Simulation summary

At the DFT (LDA) level, a sheet of 3R-WS2 in R3m (3 layers) (remark: doubtful) shows an EA of 4.3 eV.

At the r2SCAN+D4 level, a (010) slab of In4AlP3Sb2 in R3m (8.6 Å film) shows an EA of 3.9 eV.